- tantalum diarsenide (110) in No. 139, 9.6 Å slab: MS1 average DOS within approximately ±0.2 eV of the Fermi level 0.330 states/eV per atom
- AuInTe2 in I-42m: r2SCAN+SOC V/N 34.8 Å3/atom
- dimanganese boride in No. 140, vanadium replacing Mn, on 1 of 16 sublattice sites: BLYP average DOS within approximately ±0.4 eV of the Fermi level 0.975 states/eV per atom
- Cs4BeP2 in R-3m: GGA-PBEsol harmonic mean of the directional hole effective masses 1.069 m0, Hill shear modulus 7.33 GPa, isotropic Young's modulus in the Voigt–Reuss–Hill (VRH) scheme 18.99 GPa, elastic stiffness constant C11 26.92 GPa, elastic stiffness constant C12 12.67 GPa
- LaNi2PSn, (100) surface slab, thickness ≈ 11 Å, indices referred to the ordered cell: r²SCAN work function 3.83 eV
- InY2Zn, (110) surface slab, around 10 angstroms thick, outermost indium swapped out for lead: GGA-PBEsol work function 3.66 eV
- Cs2Se3 in Cmc21: GGA-PBEsol harmonic mean of the directional hole effective masses 1.573 m0
- barium disilicide (10-11) in No. 191, 17.3 Å slab: GGA-PBEsol work function 3.21 eV
- CdGeK2O4 (100) in No. 82, 8.8 Å slab: HISS VBM depth below vacuum 7.27 eV
- F2O3Sr2Ti in No. 129: SevenNet-l3i5 (machine-learned potential) V/N 14.5 Å3/atom
- CaNbO6V in No. 8: HSE (remark: doubtful: the cells may differ in a second way, such as a distortion that only some of them made, so their differences needn't come from the stated change) calculated energy gap 4.18 eV
- MgSO4 in I-4, (100) surface, 13.1 Å film: r2SCAN+D3(BJ) (remark: doubtful: it includes the strain energy of another functional's geometry) surface energy per unit area 0.53 J/m²